hybrid DFT (HSE06) run on diamond-cubic Ge in Fd-3m, substitutional Ta (Ta(Ge)), at the measured lattice, charge -1, spin 1, about Td symmetry, nucleus: Ge with 4 Ge at 2.44 to 2.45 Å, 6.19 Å from the atom with the most spin, mean of 12 alike (remark: the isotropic part lacks core polarization) finished: isotropic component of the germanium-73 hyperfine tensor = -0.39 MHz, anisotropic ⁷³Ge hyperfine coupling constant b (A∥ = a + 2b) = -0.07 MHz
r2SCAN on HSE06 geometries run on zinc-blende SiGe in F-43m, Cr on Si's site, an ordered alloy, charge 0, spin 1, about Td symmetry, nucleus: Ge with 4 Si at 2.40 Å, 6.05 Å from the atom with the most spin, mean of 12 alike (remark: may be spin-contaminated; the isotropic part lacks core polarization) finished: isotropic component of the germanium-73 hyperfine tensor = 1.70 MHz, anisotropic ⁷³Ge hyperfine coupling constant b (A∥ = a + 2b) = 0.49 MHz
hybrid DFT (HSE06) run on rutile GeO2 in P42/mnm, N on O's site next to a vacancy of O, charge 0, spin 1/2, about C2v symmetry, nucleus: Ge with 6 O at 1.87 to 1.92 Å, 5.33 Å from the atom with the most spin, mean of 4 alike (remark: this charge is never the stable one; the isotropic part lacks core polarization) finished: isotropic component of the germanium-73 hyperfine tensor = -10.0 MHz, anisotropic ⁷³Ge hyperfine coupling constant b (A∥ = a + 2b) = -0.11 MHz